First-principles data

compound, space group, system, functional, remark, result
Sc adatom on the mixed Al–Sc termination of L1_2-type Al3Sc(111), -, ideal cut, r²SCAN + transition-state theory with r²SCAN vibrations, this method missed its lab check on pure metals' adatoms, "lg D_defect (D in cm²/s, 300 °C) -5.9; log10 [δ_sD_s (cm³/s)], 100 °C, stoichiometric compound -38.3; log10 [δ_sD_s (cm³/s)], 300 °C, stoichiometric compound -28.2; log10 [δ_sD_s (cm³/s)], 400 °C, stoichiometric compound -25.3"
one additional Na atom in an amorphous borosilicate network with four B atoms per 15 Si atoms, -, "charge +1, Fermi level at mid-gap, mean over cells' lowest sites", DD-PBE0 on r²SCAN geometries, not checked against measurements; the glass is a bond-switching model, E_sol vs. isolated Na atom -3.32 eV
copper, Fm-3m, "decohesion at a (111) layer of vanadium atoms substituting for copper, 4.52 V per nm² or 1 per 4 primitive cells of the plane, neutral cell, cut between atomic planes 2.06 Å apart", DFT (r2SCAN), -, maximum local magnetic moment at a rigid opening of 0.25 Å 2.04 μB; maximum local magnetic moment at a rigid opening of 0.45 Å 2.07 μB; maximum local magnetic moment at a rigid opening of 0.5 Å 2.08 μB; maximum local magnetic moment at a rigid opening of 0.65 Å 2.10 μB; maximum local magnetic moment at a rigid opening of 0.9 Å 2.12 μB; maximum local magnetic moment at a rigid opening of 1.4 Å 2.13 μB
Ca5Ag3, I4/mcm, r2SCAN structure, r²SCAN + Boltzmann transport with a constant relaxation time, this method missed its lab check on Hall coefficients for a constant mean free path, "low-field ordinary Hall constant at 295 K for a field applied along the a direction (positive if hole-like) -10.4 ×10⁻¹⁰ m³/C; low-field ordinary Hall coefficient R_H at 295 K for B ∥ c -5.87 ×10⁻¹⁰ m³/C; orientation-averaged normal Hall coefficient at 295 K (low field, negative for n-type conduction) -8.87 ×10⁻¹⁰ m³/C"
F interstitial in 1:3:6 (In:Ga:Zn) amorphous In-Ga-Zn oxide, -, "at a site where it rests at charge -1 as a fluoride ion, with F bonded to Zn at 2.06 Å, Ga at 2.17 Å, Zn at 2.19 Å, Zn at 2.37 Å, Fermi level at the conduction band minimum, against ½F2", HISS, a learned potential made the glass; not checked against measurements; one site in one model, charged-state formation energy (q = -1) -3.35 eV
amorphous Ga-Zn oxide (Ga:Zn = 5:1), -, "Ga atom (bonded to 5 O at 1.86 to 2.07 Å), defect-free, quenched sample 2", r²SCAN with semicore states, such values missed their lab check; a learned potential made the glass, C_Q(⁷¹Ga) -18.4 MHz
wurtzite AlN containing 25 at.% dysprosium relative to total cations, -, "stress-free, one quasi-random Al36Dy12N48 cell", hybrid DFT (HSE06), this method missed its lab check; 4f levels left out, theoretical VBM–CBM gap (counting any defect levels) 4.10 eV
"O-covered Mo(110) (0.50 ML, threefold sites, 2×1)", -, "O atom (in CO; bonded to C) of reacted Mo(CO)6 (split into C5MoO5 (on Mo and O) and CO (on Mo)), coverage 0.89 per nm²", PBEsol ΔSCF on r²SCAN+rVV10 geometries, "its lab check passed, but had no case like this; other products may be lower", "O 1s binding energy (referenced to the Fermi level, calibrated to one measured line) 531.44 eV"
In-Zn-O in the amorphous phase (In:Zn at. ratio 2:1), -, "O atom (bonded to 4 In; 2.68 Å from the defect) at an O vacancy holding one H (charge +1; as H on metal; the missing O was bonded to 3 In; nearest metals In at 2.0 Å, In at 2.1 Å, In at 2.8 Å, In at 3.3 Å and In at 3.7 Å)", DFT (r2SCAN), "not checked against measurements; a learned potential made the glass; without the cell's charged background, about 0.2 eV higher per unit of positive charge; with the core hole its sign may differ", initial-state O 1s core-level shift (CLS) from the mean O binding energy in the defect-free film 0.70 eV; initial-state O 1s core-level binding energy shift relative to the same atom in the defect-free structure 0.01 eV
W solute at the Σ7(0001) twist GB in hcp Ru, -, "substituting for Ru, 0.75 solute atoms per nm²", DFT (r2SCAN), -, minimum W-Ru distance 2.66 Å; QTAIM (Bader) atomic charge of the W solute 0.85 e; normal expansion relative to the clean grain boundary 0.01 Å
oxygen vacancy in amorphous In–Zn–O (In:Zn = 1:2), -, 156-atom sample no. 7, HSE06 (relaxed in HSE06) + transition-state theory with r²SCAN prefactors, a learned potential made the glass; not checked against measurements, "activation energy of the defect diffusion coefficient, charge +2, 100–400 °C 1.12 eV; log₁₀(D₀ / cm² s⁻¹) for charge state +2, 100–400 °C -1.7"
amorphous indium gallium zinc oxide with an atomic ratio of In:Ga:Zn = 1:2:1, -, "O atom (bonded to 4 In; 3.27 Å from the defect) at an O vacancy (charge 0; the missing O was bonded to 1 In, 2 Ga and 1 Zn; nearest metals Ga at 1.6 Å, In at 1.7 Å, Ga at 2.5 Å, Zn at 2.6 Å and In at 3.8 Å)", DFT (r2SCAN), such values missed their lab check; a learned potential made the glass, ¹⁷O NMR quadrupolar coupling parameter C_Q -1.71 MHz; asymmetry η_Q of the quadrupole coupling tensor 0.76
a 4-layer stack of WS2 in AbA BcB CaC BcB stacking, -, "sites lettered from the bottom, anions in capitals", HSE06 on r²SCAN+rVV10 geometries, not checked against measurements, change in average atomic-site electrostatic potential from layer 1 to layer 2 (numbered from the bottom up) -41.9 mV; change in average atomic-site electrostatic potential from layer 2 to layer 3 (numbered from the bottom up) -48.8 mV; change in average atomic-site electrostatic potential from layer 3 to layer 4 (numbered from the bottom up) 41.4 mV
wurtzite AlN:B with 25% cation substitution and B columns running along the c axis, -, "stress-free, Al36B12N48 cell", hybrid DFT (HSE06), the same calculation in r2SCAN+rVV10 missed its lab check, thickness coupling coefficient kt² 5.1 %
gas-phase reaction Si(NHiPr)(OMe)3 → Si(NH2)(OMe)3 + propene, -, -, PBE0-D3(BJ), not checked against measurements, "ΔH^‡(298 K), single step 292.7 kJ mol⁻¹; ΔS‡ (298 K, 1 bar), one step -10 J/(mol K)"
a 6-atom Al cluster on bare monoclinic HfO2(-111), -, lowest heaped or upright form, r²SCAN+rVV10, -, "shortest Al-Al distance in the cluster 2.48 Å; nearest-neighbour distance to surface O 1.78 Å; cluster-projected net spin moment, Hirshfeld scheme 0.0 μB; binding energy of the cluster to the surface, relative to the free cluster in the same frozen geometry (positive if bound) 6.99 eV"
amorphous InGaZnO4 with 6.9 OH/nm², -, "band of the bend of OH bonded to two Zn (the highest in wavenumber of 3 such; one mode per cell), 1.2 nm² cell", r²SCAN+rVV10, "not checked against measurements; one small patch, and a learned potential made the glass", IR intensity per cell with the field normal to the surface 2.2 km/mol
amorphous In-Ga-Zn oxide (In:Ga:Zn = 4:2:3), -, "O atom (bonded to 2 In, 1 Ga and 1 Zn at 1.93 to 2.18 Å), defect-free, quenched sample 6", r²SCAN with semicore states, such values missed their lab check; a learned potential made the glass, ¹⁷O NMR quadrupolar coupling parameter C_Q 3.32 MHz
θ-copper dialuminide, -, Pd replacing Al (PdAl), RPBE, not checked against measurements, "relaxation volume ΔV_rel -2.5 Å3; rate of change of formation energy with (001) in-plane biaxial tensile strain -36 meV/%; dE_f/dε (uniaxial stress ∥ [100], tensile ε > 0) -11 meV/%"
wurtzite aluminum nitride, -, "As replacing N (AsN), charge +2, spin 1, about Cs symmetry, nucleus: N with 4 Al at 1.86 to 1.92 Å, 3.01 Å from the atom with the most spin, mean of 2 alike", hybrid DFT (HSE06), -, p contribution to the site's PAW-sphere spin magnetisation 0.075 electrons
amorphous In-Zn oxide (In:Zn = 5:1), -, "O atom (neighbours Zn at 1.99 Å (which has 4 O), In at 2.15 Å (6 O), In at 2.20 Å (5 O), In at 2.31 Å (6 O); 2.74 Å from the defect) at an O vacancy holding two H (charge +1; as two H on metals; the missing O was bonded to 4 In and 1 Zn; nearest metals Zn at 1.9 Å, In at 2.4 Å, In at 2.6 Å, In at 2.8 Å and In at 2.8 Å)", HSE06 on r²SCAN geometries, a learned potential made the glass; the structure isn't a minimum in HSE06; this form is never the stable one in HSE06, ¹⁷O isotropic hyperfine coupling constant -11.1 MHz; smallest-magnitude principal value of the ¹⁷O hyperfine tensor -1.9 MHz; ¹⁷O hyperfine coupling A_yy (intermediate-magnitude principal value) -2.0 MHz; largest-magnitude principal value of the ¹⁷O hyperfine tensor -29.5 MHz
gas-phase ligand exchange Ir(hfac)(CO)2 + AlH3 → IrH(CO)2 + AlH2(hfac), -, hfac: hexafluoroacetylacetonate, PW6B95-D3(BJ)//ωB97X-D3(BJ), not checked against measurements, singlet TS enthalpy at 298 K with respect to the isolated reactants (step 1 of 2) -27.7 kJ mol⁻¹
amorphous TiO2 with 4.1 OH per nm², -, "tricarbonyl(trimethylenemethane)ruthenium adsorbed on a full inhibitor layer of bis(dimethylamino)dimethylsilane (bound by SiMe2(NMe2)2 + H* → SiC4H12N* + C2H7N; 2.0 per nm²), less one molecule per cell,, 1.46 nm² cell", rev-vdW-DF2//r²SCAN+rVV10, not checked against measurements; one patch of a glass that a learned potential made, non-dissociative adsorption energy (negative if bound) -0.61 eV
SiHI2_ads → SiI2_ads + H_ads step on the Ru/Si-terminated surface of CsCl-type RuSi(110), -, -, rev-vdW-DF2, this method missed its lab check, activation barrier relative to the adsorbed reactant 0.78 eV